Computed values

r²SCAN predicts that K3ReO2(CN)4 (P-1) has a second-order elastic constant C11 of 31.7 GPa, a second-order elastic constant C12 of 18.9 GPa, a second-order elastic constant C13 of 12.6 GPa, a second-order elastic constant C22 of 39.8 GPa, a second-order elastic constant C23 of 20.0 GPa and a second-order elastic constant C33 of 32.4 GPa.

r2SCAN+rVV10 predicts that CaCuSbTe3 (P21/m) has a second-order elastic constant C11 of 46.2 GPa, a second-order elastic constant C12 of 25.0 GPa, a second-order elastic constant C13 of 38.9 GPa, a second-order elastic constant C22 of 89.7 GPa, a second-order elastic constant C23 of 22.8 GPa and a second-order elastic constant C33 of 56.0 GPa.

r²SCAN predicts that Nb5W3 (P4/mmm) has a second-order elastic constant C11 of 350 GPa, a second-order elastic constant C12 of 154 GPa, a second-order elastic constant C13 of 159 GPa, a second-order elastic constant C33 of 333 GPa, a second-order elastic constant C44 of 37.8 GPa and a second-order elastic constant C66 of 34.6 GPa.

r2SCAN+rVV10 gives BiCu (Pmma) a second-order elastic constant C44 of 2.2 GPa, a second-order elastic constant C55 of 7.8 GPa and a second-order elastic constant C66 of 45.9 GPa.